Simulation summary

Ag2Nb(S2)(P2S6) (space group Pnma)
functional: HSE06+D3
formation energy: -0.47 eV/atom

Ba2YInTe5 (space group Cmc21)
functional: BEEF-vdW
formation energy: -1.35 eV/atom

CsYTe3O8 (space group R-3)
functional: vdW-DF-cx
formation energy: -1.78 eV/atom

marcasite-type OsAs2
functional: RPBE
formation energy: -0.13 eV/atom